r²SCAN+rVV10 with spin–orbit coupling run on Co adsorbed on free-standing monolayer 1T-HfS2 (remark: a shallow level, mostly set by the cell's size; depends on the cell's size; such values missed their lab check) finished: E(+1/0) - E_VBM = 1.22 eV, E_CBM - E(+1/0) = 0.34 eV, absolute (+1/0) transition level (vacuum level = 0) = -5.42 eV
HISS run on diamond-cubic germanium in Fd-3m, defect pair of a substitutional Bi dopant and a substitutional S dopant (Bi_{Ge}–S_{Ge}), net spin 0 μB at charge +1 and 1 μB at charge 0 (remark: it has rearranged away from the named sites; one charge is never the lowest (negative U); this method missed its lab check) finished: E(+1/0) - E_VBM = 0.91 eV, E_CBM - E(+1/0) = 0.15 eV
r2SCAN meta-GGA run on θ-Al2O3 in C2/m, vacancy of O, on the O site with 3 Al neighbours at a mean 1.79 Å, net spin 0 μB at charge 0 and 1 μB at charge -1 (remark: one charge would lose its carrier to a band; this method missed its lab check) finished: E(0/-1) - E_VBM = 5.63 eV, E_CBM - E(0/-1) = -0.06 eV
DD-r²SCAN run on diamond cubic silicon in Fd-3m, defect pair of a substitutional S dopant and a substitutional Te dopant (S_{Si}–Te_{Si}), net spin 0 μB at charge +2 and 1 μB at charge +1 finished: E(+2/+1) - E_VBM = 0.74 eV, E_CBM - E(+2/+1) = 0.41 eV
r2SCAN meta-GGA run on cassiterite (tin dioxide), Ni at the Sn position (Ni_{Sn}), net spin 3 μB at charge -1 and 2 μB at charge -2 (remark: the spin is unsure; this method missed its lab check) finished: E(-1/-2) - E_VBM = 1.52 eV, E_CBM - E(-1/-2) = 0.26 eV
HISS run on zinc-blende GaAs in F-43m, Be on Ga's site next to a vacancy of As, net spin 0 μB at charge 0 and 1 μB at charge -1, in a metastable form at charge 0 (remark: one charge is never the lowest (negative U); this method missed its lab check) finished: E(0/-1) - E_VBM = 1.35 eV, E_CBM - E(0/-1) = 0.37 eV
r²SCAN+rVV10 with spin–orbit coupling run on P on S's site in free-standing monolayer MoS2 (2H) under 4% biaxial tension (remark: such values missed their lab check) finished: E(+1/0) - E_VBM = -0.73 eV, E_CBM - E(+1/0) = 1.60 eV, absolute (+1/0) transition level (vacuum level = 0) = -6.63 eV, E(0/-1) - E_VBM = 0.46 eV, E_CBM - E(0/-1) = 0.42 eV, absolute (0/-1) transition level (vacuum level = 0) = -5.44 eV
G0W0@r²SCAN + r²SCAN+rVV10 relaxation energies run on Ge4Se3S in P-1, Sn on Se's site, an ordered alloy, on the 2i site with 3 Ge neighbours at a mean 2.57 Å (remark: a charge may not be stable; a lower state may be missing; not converged with the cell's size; not checked against measurements) finished: E(0/-1) - E_VBM = 0.88 eV, E(-1/-2) - E_VBM = 0.99 eV
DD-r²SCAN run on zinc-blende indium phosphide, Nb at the In position (Nb_{In}), net spin 0 μB at charge +2 and 1 μB at charge +1 finished: E(+2/+1) - E_VBM = 0.29 eV, E_CBM - E(+2/+1) = 1.18 eV
r²SCAN with HSE06 band edges run on cubic ordered In0.25Al0.75As in P-43m, Nb at the In position (Nb_{In}), an ordered alloy (remark: less sure for a partly filled d or f shell) finished: E(+1/0) - E_VBM = 0.70 eV, E_CBM - E(+1/0) = 1.45 eV
DD-r²SCAN run on zinc-blende CdTe in F-43m, Ru on Cd's site, net spin 1 μB at charge +1 and 2 μB at charge 0, in a metastable form at charge 0 (remark: a lower electronic state was found) finished: E(+1/0) - E_VBM = 0.67 eV, E_CBM - E(+1/0) = 1.13 eV
HSE06 hybrid DFT run on tetragonal ZrSiO4 (zirconium silicate) in I41/amd, Mg interstitial (Mg_{i}) (remark: the carriers may be the host's own; a lower state may be missing; a charge may not be stable; the host's gap may be too narrow; this method missed its lab check) finished: E(+2/+1) - E_VBM = 5.25 eV, E_CBM - E(+2/+1) = 1.21 eV, E(+1/0) - E_VBM = 5.37 eV, E_CBM - E(+1/0) = 1.09 eV
DD-RSH-CAM run on sellaite (magnesium fluoride), Pt interstitial (Pt_{i}) (remark: a lower state may be missing; spin-orbit coupling matters here, and is left out; less sure for a partly filled d or f shell; the host's gap may be too wide; this method missed its lab check) finished: E(+3/+2) - E_VBM = 5.26 eV, E_CBM - E(+3/+2) = 8.95 eV, E(+2/+1) - E_VBM = 7.24 eV, E_CBM - E(+2/+1) = 6.97 eV, E(+1/0) - E_VBM = 9.21 eV, E_CBM - E(+1/0) = 5.00 eV
DD-RSH-CAM + a hydrogenic model with r²SCAN's band mass run on monoclinic BiSbTe3 in P2/m, Cu at the Sb position (Cu_{Sb}), an ordered alloy (remark: an unsure finite-size correction; spin-orbit coupling matters here, and is left out; less sure for a partly filled d or f shell; this method missed its lab check) finished: E(0/-1) - E_VBM = 0.00 eV, E_CBM - E(0/-1) = 0.47 eV, E(-1/-2) - E_VBM = 0.00 eV, E_CBM - E(-1/-2) = 0.47 eV
HSE06 hybrid DFT run on β-silicon nitride, defect pair of Si on the N site and a H interstitial (Si_{N}–H_{i}), on the N site with 3 Si neighbours at a mean 1.73 Å, net spin 0 μB at charge +2 and 1 μB at charge +1, in a metastable form at charge +1 (remark: one charge is never the lowest (negative U); the pair isn't bound at some charges) finished: E(+2/+1) - E_VBM = 2.97 eV, E_CBM - E(+2/+1) = 2.80 eV
DD-r²SCAN run on ordered Hf0.5Zr0.5O2 in Pc, La at the Zr position (La_{Zr}), net spin 2 μB at charge +1 and 1 μB at charge 0 (remark: the same atoms are lower as another defect; the host itself traps this carrier about as well) finished: E(+1/0) - E_VBM = 0.91 eV, E_CBM - E(+1/0) = 5.42 eV